Calculated properties

When diffusion of the Mo self-interstitial along the coincidence interface of tetragonal MoSi2(110) with bcc Ta(110) (3:7 surface unit cells, twist angle 24.7°, in-plane strain in Ta of 1.4% and -3.1%) is calculated with DFT (PBEsol) (remark: the same calculation in r2SCAN missed its lab check; an idealized interface; metastable, as the host can rebuild around the defect; the defect's lowest form includes an antisite, and might come apart; may depend on the cell's width), the migration barrier in the easiest direction minus the bulk's, plus the segregation energy is -3.45 eV.

When diffusion of the Ir self-interstitial along the coincidence interface of IrAl(110) with Ta-terminated WC-type TaN(0001) (surface cell ratio 9:16, misorientation 5.9°, ε1 = -0.4% and ε2 = -4.2% in TaN) is calculated with RPBE (remark: the same calculation in r2SCAN missed its lab check; an idealized interface; a path might leave an antisite behind; may depend on the cell's width), the migration barrier in the easiest direction minus the bulk's, plus the segregation energy is -2.05 eV.